Computed values

Crystal  Space group  Functional  Result  experimental value
GeSiTe$_{3}$  R$\bar{3}$, No. 148  r2SCAN+rVV10  cell volume per atom 29.0 Å³/atom  -
SnNb2O6  C2/c  hybrid DFT (HSE06)  calculated E$_{g}$ (direct) 2.63 eV; calculated band gap with SOC 2.50 eV  optical gap = 2.3 eV (powder, diffuse reflectance)